When K$_{3}$DyOs$_{2}$O$_{9}$ (P-3m1, no. 164) is calculated with HSE06 hybrid DFT (remark: 4f levels left out), the calculated band gap is 0.00 eV.
When Li2SeCl6 (R-3) is calculated with HSE06 hybrid DFT, the calculated band gap is 3.85 eV.
We ran HSE06 hybrid DFT on Ba3V2S7 (P63) and found that its calculated band gap is 1.71 eV.
When Pb2CdRuO6 (P21/c) is calculated with r2SCAN meta-GGA, the calculated band gap is 0.00 eV.
When HfTi2Au6 (C2/m) is calculated with r2SCAN meta-GGA, the calculated band gap is 0.00 eV.
We ran HSE06 hybrid DFT on C$_{20}$H$_{24}$CdCl$_{2}$N$_{4}$O$_{10}$ (P-1, no. 2) and found that its calculated band gap is 2.74 eV.
When K$_{2}$CeScS$_{4}$ (P2/m, no. 10) is calculated with HSE06 hybrid DFT, the calculated band gap is 2.52 eV.
We ran HSE06 hybrid DFT on Zr$_{3}$Cu$_{4}$Sn$_{4}$ (Immm, no. 71) and found that its calculated band gap is 0.00 eV.
When Mg$_{2}$AsI (R-3m, no. 166) is calculated with r2SCAN+rVV10, the calculated band gap is 1.07 eV.
We ran r2SCAN meta-GGA on La$_{3}$Ni$_{2}$ (C2/m, no. 12) and found that its calculated band gap is 0.00 eV.
When MgInNpCl$_{6}$ (P-31c, no. 163) is calculated with r2SCAN+U, the calculated band gap is 2.87 eV.
We ran HSE06 hybrid DFT on NaCs2SbCl6 double perovskite (Fm-3m, no. 225) and found that its calculated band gap is 3.88 eV.